Simulation summary

gaseous Ru(dmpd)⁺, singlet, cation of: (2,4-dimethylpentadienyl)ruthenium by ωB97X-D3(BJ) -> min. Ru-C distance (centre to ligand) 2.066 Å, longest center-to-ligand Ru–C distance 2.110 Å
gaseous Ru(dmbd)(CO)2⁻, doublet, anion of: dicarbonyl(2,3-dimethylbutadiene)ruthenium by ωB97X-D3(BJ) -> min. Ru-C distance (centre to ligand) 1.866 Å, longest center-to-ligand Ru–C distance 2.203 Å, ∠C–Ru–C 97 deg, smallest C-Ru-dmbd angle 124 degrees, largest C-Ru-dmbd angle 131 degrees
gaseous Ru(CO)4(CNMe)⁺, doublet, cation of: tetracarbonyl(methyl isocyanide)ruthenium by ωB97X-D3(BJ) -> min. Ru-C distance (centre to ligand) 1.970 Å, longest center-to-ligand Ru–C distance 2.043 Å, minimum bond angle θ(C–Ru–C) 89 deg, largest C–Ru–C bond angle 170 deg
gaseous Ru(C4H6)(CO)3⁺, doublet, cation of: (butadiene)tricarbonylruthenium by ωB97X-D3(BJ) -> min. Ru-C distance (centre to ligand) 1.946 Å, longest center-to-ligand Ru–C distance 2.289 Å, ∠C–Ru–C 94 deg, smallest C-Ru-C4H6 angle 104 degrees, largest C-Ru-C4H6 angle 130 degrees
gaseous Ru(chd)(CO)⁺, doublet, cation of: carbonyl(1,3-cyclohexadiene)ruthenium by ωB97X-D3(BJ) -> min. Ru-C distance (centre to ligand) 1.945 Å, longest center-to-ligand Ru–C distance 2.279 Å, C-Ru-chd angle 132 degrees
gaseous RuCpEt, name: (cyclopentadienyl)(ethyl)ruthenium by ωB97X-D3(BJ) -> min. Ru-C distance (centre to ligand) 2.048 Å, longest center-to-ligand Ru–C distance 2.220 Å, θ(C-Ru-Cp) 140 deg
gaseous Ru(C2Me2)(CO)4⁻, doublet, in loosely held pieces, anion of: (2-butyne)tetracarbonylruthenium by ωB97X-D3(BJ) -> shortest d(Ru–C) 1.883 Å
gaseous Ru(PhEt)(dmbd)⁻, doublet, anion of: (2,3-dimethylbutadiene)(ethylbenzene)ruthenium by ωB97X-D3(BJ) (remark: the ion is at best metastable) -> min. Ru-C distance (centre to ligand) 2.090 Å, longest center-to-ligand Ru–C distance 2.624 Å, PhEt-Ru-dmbd angle 175 degrees
gaseous Ru(CO)3(PF3)⁺, doublet, cation of: tricarbonyl(trifluorophosphine)ruthenium by ωB97X-D3(BJ) -> min. Ru-C distance (centre to ligand) 1.991 Å, longest center-to-ligand Ru–C distance 2.009 Å, R_Ru–P 2.294 Å, minimum bond angle θ(C–Ru–C) 90 deg, largest C–Ru–C bond angle 179 deg, smallest ∠(C–Ru–P) 89 deg
gaseous RuMe(CO)2, name: dicarbonyl(methyl)ruthenium by ωB97X-D3(BJ) -> min. Ru-C distance (centre to ligand) 1.814 Å, longest center-to-ligand Ru–C distance 2.083 Å, minimum bond angle θ(C–Ru–C) 92 deg, largest C–Ru–C bond angle 174 deg
gaseous Ru(CO)4(SMe2), name: tetracarbonyl(dimethyl sulfide)ruthenium by ωB97X-D3(BJ) -> min. Ru-C distance (centre to ligand) 1.896 Å, longest center-to-ligand Ru–C distance 1.941 Å, R_Ru–S 2.402 Å, minimum bond angle θ(C–Ru–C) 91 deg, largest C–Ru–C bond angle 122 deg, smallest ∠(C–Ru–S) 88 deg
gaseous RuCpCl, name: chloro(cyclopentadienyl)ruthenium by ωB97X-D3(BJ) -> min. Ru-C distance (centre to ligand) 2.076 Å, longest center-to-ligand Ru–C distance 2.131 Å, R_Ru–Cl 2.254 Å, θ(Cl-Ru-Cp) 158 deg